DFT results

[HSE06@PBE] In₂GaAlS₆ (indium gallium aluminum sulfide) (Cm): theoretical minimum direct energy gap = 2.114 eV